First-principles data

Task: estimate the HSE06 on r²SCAN geometries result for an In atom (bonded to 6 O; to 5 O without the defect; 3.79 Å from the defect) at an O vacancy holding two H (charge +2; as one H on metal and a hydroxyl; the missing O was bonded to 4 In; nearest metals In at 2.2 Å, In at 2.2 Å, In at 2.2 Å, In at 2.7 Å and In at 3.8 Å) in amorphous In-Ga-O with In:Ga = 3:1 (remark: such values missed their lab check, which had only other elements; a learned potential made the glass).
Answer: C_Q (e²qQ/h) of ¹¹⁵In -257 MHz

Q: What does r2SCAN give for an In atom (bonded to 6 O; 2.81 Å from the defect) at an O vacancy with one H 3.8 Å away (charge -1; as H on metal; the missing O was bonded to 3 In and 1 Zn; the metals nearest to the vacant site are Zn at 1.8 Å, In at 1.8 Å, In at 2.2 Å, Zn at 2.9 Å and In at 3.2 Å) in amorphous In-Zn-O with In:Zn = 2:1 (remark: such values missed their lab check, which had only other elements; a learned potential made the glass; it may ionize in a larger cell; metals trap two of the electrons, and in HSE06 such forms are almost never as stable as charge +1; the sign means little, as η is near 1)?
A: The C_Q (e²qQ/h) of ¹¹⁵In is 255 MHz and the asymmetry parameter η of the electric field gradient tensor is 0.95.

Task: estimate the HSE06 on r²SCAN geometries result for an In atom (neighbours O at 2.06, 2.13, 2.14, 2.20 and 2.24 Å; nearest metal Ga at 3.05 Å; 2.21 Å from the defect) at an O vacancy (charge +2; the missing O was bonded to 1 In and 2 Ga; nearest metals Ga at 2.1 Å, In at 2.2 Å, Ga at 2.6 Å, Ga at 2.8 Å and In at 3.6 Å) in amorphous In-Ga-O with In:Ga = 2:1 (remark: such values missed their lab check, which had only other elements; a learned potential made the glass; includes a lasting rearrangement of the glass; the sign means little, as η is near 1).
Answer: C_Q (e²qQ/h) of ¹¹⁵In -313 MHz and asymmetry parameter η of the electric field gradient tensor 0.91

Task: estimate the LAK on r²SCAN geometries result for an In atom (neighbours O at 2.08, 2.12, 2.25 and 2.27 Å; H at 1.75 Å; nearest metal Ga at 3.28 Å; 1.75 Å from the defect) at an O vacancy with one H 2.9 Å away (charge -1; as H on metal; the missing O was bonded to 1 In and 2 Ga; the metals nearest to the vacant site are Ga at 1.4 Å, Ga at 1.6 Å, In at 2.2 Å, Ga at 2.8 Å and Ga at 3.5 Å) in amorphous In-Ga-Zn oxide (In:Ga:Zn = 2:3:1) (remark: such values missed their lab check, which had only other elements; a learned potential made the glass; metals trap two of the electrons, and in HSE06 such forms are almost never as stable as charge +1).
Answer: C_Q (e²qQ/h) of ¹¹⁵In -361 MHz and asymmetry parameter η of the electric field gradient tensor 0.09

Task: estimate the r2SCAN result for an In atom (with a share of the trapped electrons; neighbours O at 2.18, 2.20, 2.29, 2.33 and 2.41 Å; nearest metal In at 3.11 Å; 1.89 Å from the defect) at an O vacancy with one H 2.6 Å away (charge -1; as H on metal; the missing O was bonded to 2 In and 1 Zn; the metals nearest to the vacant site are In at 1.5 Å, In at 1.9 Å, Zn at 3.3 Å, Zn at 3.4 Å and Zn at 3.5 Å) in low-density amorphous structure of InGaZnO4 at 5.53 grams per cubic centimetre (remark: such values missed their lab check, which had only other elements; a learned potential made the glass; the structure isn't a minimum in HSE06; metals trap two of the electrons, and in HSE06 such forms are almost never as stable as charge +1).
Answer: C_Q (e²qQ/h) of ¹¹⁵In 157 MHz and asymmetry parameter η of the electric field gradient tensor 0.73

Task: estimate the r2SCAN result for an In atom (bonded to 5 O and 1 H; to 6 O without the defect; 2.13 Å from the defect) at an O vacancy holding one H (charge +1; as H on metal; the missing O was bonded to 2 In and 2 Zn; nearest metals Zn at 1.9 Å, In at 2.2 Å, In at 2.3 Å, Zn at 2.7 Å and In at 3.8 Å) in amorphous In-Zn-O with In:Zn = 5:1 (remark: such values missed their lab check, which had only other elements; a learned potential made the glass; the sign means little, as η is near 1).
Answer: C_Q (e²qQ/h) of ¹¹⁵In 222 MHz and asymmetry parameter η of the electric field gradient tensor 0.99

Q: What does r2SCAN give for an In atom (bonded to 5 O; 3.99 Å from the defect) at an O vacancy holding one H (charge +1; as H on metal; the missing O was bonded to 3 Ga; nearest metals Ga at 1.6 Å, Ga at 2.8 Å, Ga at 2.9 Å, In at 3.1 Å and Ga at 3.5 Å) in amorphous In-Ga-O with In:Ga = 1:2 (remark: such values missed their lab check, which had only other elements; a learned potential made the glass; the sign means little, as η is near 1)?
A: The C_Q (e²qQ/h) of ¹¹⁵In is 303 MHz and the asymmetry parameter η of the electric field gradient tensor is 0.93.

Q: What does HSE06 on r²SCAN geometries give for an In atom (bonded to 6 O; 2.67 Å from the defect) at two interstitial H from a split H2 (charge 0; as one H on metal and a hydroxyl; the metals nearest to either H are In at 1.8 Å, In at 2.6 Å, In at 2.6 Å, In at 2.6 Å and In at 2.7 Å) in amorphous mixed oxide of indium, gallium and zinc in the atomic proportions 4:1:1 (remark: such values missed their lab check, which had only other elements; a learned potential made the glass)?
A: The C_Q (e²qQ/h) of ¹¹⁵In is -175 MHz.